Computed values

Calculations on L10 MnAl (-0.5% uniaxial strain along [100]) with BEEF-vdW yield a softest optical mode frequency at q = 0 (negative if unstable) of 282.8 cm-1.
With PBEsol, we obtain for BaMgYWO$_{6}$ (Cm) a softest optical mode frequency at q = 0 (negative if unstable) of 113.1 cm-1.
With r²SCAN, we obtain for CaHgO2 (P63/mmc) a softest optical mode frequency at q = 0 (negative if unstable) of 18.69 cm-1, a mean high-frequency relative permittivity of 3.920, a long-wavelength index of refraction (isotropic average) of 1.980 and an optical anisotropy Δn (n$_{e}$ − n$_{o}$) of 0.284.
With EAM (force field), we obtain for Co$_{4}$CuAgAl$_{2}$ (Cmmm) (+3% biaxial strain in the (001) plane) a softest optical mode frequency at q = 0 (negative if unstable) of 59.51 cm-1.
With PBEsol, we obtain for InNbO$_{4}$ (Cmmm) a softest optical mode frequency at q = 0 (negative if unstable) of -88.85 cm-1.
With HSE06, we obtain for Ti$_{2}$Al (P6$_{3}$/mmc) a softest optical mode frequency at q = 0 (negative if unstable) of 121.5 cm-1.
With PBEsol, we obtain for CoPdNi$_{4}$ (P3m1) (+2.4% uniaxial strain along [11-20], other dimensions held) a softest optical mode frequency at q = 0 (negative if unstable) of 65.43 cm-1.
Calculations on VFeF$_{6}$ (R-3) with HSE12 yield a softest optical mode frequency at q = 0 (negative if unstable) of 82.50 cm-1.
With SevenNet-0 (machine-learned potential), we obtain for CrVCoSi (F-43m) a softest optical mode frequency at q = 0 (negative if unstable) of -37.03 cm-1.
With PBEsol, we obtain for SiS$_{2}$ (Pna2$_{1}$) a softest optical mode frequency at q = 0 (negative if unstable) of 87.60 cm-1, an average lattice thermal conductivity at 300 K of 4.998 W/(m K) and an orientation-averaged phonon thermal conductivity at 300 K for isotopically pure material of 5.040 W/(m K).
Calculations on PbCdSSe (P6$_{3}$mc) (on the lattice of HgCdSSe) with HSE06 yield a softest optical mode frequency at q = 0 (negative if unstable) of -35.76 cm-1.
Calculations on Ti$_{2}$Ru$_{3}$PtAl$_{2}$ (I-4m2) with PET-MAD-S 1.6 (machine-learned potential) yield a softest optical mode frequency at q = 0 (negative if unstable) of 126.6 cm-1.
With PET-OMat-S+D3(BJ) (machine-learned potential), we obtain for Mg$_{3}$HgZn$_{2}$Te$_{6}$ (P3m1) a softest optical mode frequency at q = 0 (negative if unstable) of 16.07 cm-1.
With GFN1-xTB (tight binding), we obtain for InAl4P5 (R3m) (at 4.5 GPa) a softest optical mode frequency at q = 0 (negative if unstable) of 36.71 cm-1.
With HSE06, we obtain for MgPt$_{2}$In (I4/mmm) (+1.5% biaxial strain in the (001) plane) a softest optical mode frequency at q = 0 (negative if unstable) of 71.21 cm-1.
With HISS, we obtain for AgInTe$_{2}$ (I-42d) (at 2 GPa) a softest optical mode frequency at q = 0 (negative if unstable) of 29.51 cm-1.